Simulation summary

HSE06 run on hexagonal Ti4C2PSe (11-20) (space group P-6m2), 8.0 Å film finished: work function φ = 4.13 eV
r²SCAN run on tetragonal Mo-Co-Ni compound MoCo3Ni4 (100) (space group I4/mmm), 5.2 Å film finished: work function φ = 4.55 eV
HSE06 run on Zr5MoRh4 (space group P4/mmm), (110) surface, 9.3 Å film finished: work function φ = 3.91 eV
SCAN+rVV10 run on trigonal Hf-Nb-Al compound Hf3NbAl2 (11-20) (space group P-3m1), 9.5 Å film finished: work function φ = 4.44 eV
LDA run on orthorhombic Ni8Sn2Sb (nickel tin antimonide) (space group Immm), (001)-oriented surface, 16.4 Å film finished: work function φ = 4.74 eV
r2SCAN+D3(BJ) run on orthorhombic Ti5Ru6As (titanium ruthenium arsenide) (space group Immm), (001)-oriented surface, 12.9 Å film finished: work function φ = 4.66 eV
r²SCAN run on tetragonal TiSiSb (100) (space group P4/nmm), 7.2 Å film finished: work function φ = 4.30 eV
optB88-vdW run on tetragonal Fe-Cu compound FeCu8 (100) (space group I4/mmm), 7.6 Å film (remark: not the ground state) finished: work function φ = 4.43 eV
r²SCAN run on Ru2RhAl3 (space group P-3m1), (10-10) surface, 18.2 Å film finished: work function φ = 4.45 eV
r²SCAN run on PtZn3 (space group I4/mmm), (100) surface, 3.8 Å film finished: work function φ = 4.17 eV
HSE06 run on SrZn2As2 (strontium zinc arsenide), slab cut parallel to the (100) plane, about 8 Å thick (on the ordered crystal's own axes), with Bi for the outermost As (remark: doubtful: this k-mesh is coarse for a metal) finished: work function φ = 3.68 eV
HSE06 run on orthorhombic Ta-Au compound TaAu5 (010) (space group Amm2), 7.0 Å film finished: work function φ = 4.77 eV
r²SCAN run on Hf-Ti-Cu compound HfTiCu, slab cut parallel to the (110) plane, about 11 Å thick, with Au for the outermost Cu finished: work function φ = 4.08 eV
optPBE-vdW run on orthorhombic BaSr2RhO5 (barium strontium rhodium oxide) (space group Immm), (010)-oriented surface, 5.9 Å film finished: work function φ = 3.79 eV
r²SCAN run on trigonal Zr3TiAs4 (zirconium titanium arsenide) (space group P3m1), (11-20)-oriented surface, 9.3 Å film finished: work function φ = 3.99 eV
HSE06 run on tetragonal Cr-Al compound CrAl4 (101) (space group I4/m), 12.1 Å film (remark: doubtful) finished: work function φ = 4.12 eV
rev-vdW-DF2 run on NbMoS4 (space group Cm), sheet, 1 layer finished: work function φ = 6.23 eV
r2SCAN+SOC run on Ti3W3Al2 (space group R32), (10-10) surface, 8.2 Å film finished: work function φ = 4.02 eV
r²SCAN run on tetragonal Pt-Al compound Pt5Al (110) (space group P4/mmm), 3.9 Å film finished: work function φ = 5.46 eV
AM05 run on tetragonal Zr-Ti-Ni compound Zr2TiNi (110) (space group P4mm), 4.4 Å film finished: work function φ = 3.15 eV
PBEsol run on tetragonal Co-Pt-Ni compound Co4Pt5Ni (110) (space group P4/mmm), 7.5 Å film finished: work function φ = 5.26 eV
r2SCAN+SOC run on PdPtSb2 (space group P-3m1), (10-10) surface, 3.6 Å film finished: work function φ = 5.17 eV
SOGGA run on orthorhombic TiVO4 (titanium vanadium oxide) (space group Imm2), (010)-oriented surface, 9.4 Å film finished: work function φ = 4.39 eV
r²SCAN run on monoclinic La-Pt-Ga compound La2PtGa (010) (space group P21/m), 8.6 Å film finished: work function φ = 3.08 eV
HSE12s run on orthorhombic Ni-Cu-Al compound NiCuAl (001) (space group Cmcm), 3.8 Å film finished: work function φ = 4.63 eV
PBEsol run on rhombohedral Ti-W compound TiW3 (0001) (space group R-3m), 4.6 Å film finished: work function φ = 3.73 eV
HISS run on Hf4RuRh3 (space group I4/mmm), (100) surface, 6.8 Å film finished: work function φ = 4.24 eV
r²SCAN run on tetragonal Ba-Mg-Pt-Al compound BaMgPt2Al (100) (space group I-4m2), 6.4 Å film finished: work function φ = 3.48 eV
PBEsol run on Ti2Te3 (space group C2/m), (100) surface, 18.0 Å film finished: work function φ = 4.50 eV
HSE06 run on monoclinic Zr-Ti-Ni compound Zr2Ti3Ni2 (110) (space group C2/m), 14.3 Å film finished: work function φ = 3.75 eV
PBEsol+SOC run on tetragonal V-Cr-Co compound V2CrCo (110) (space group P4/mmm), 4.1 Å film finished: work function φ = 4.57 eV
HSE06 run on tetragonal In-Sn compound InSn (110) (space group I41/amd), 5.1 Å film finished: work function φ = 4.17 eV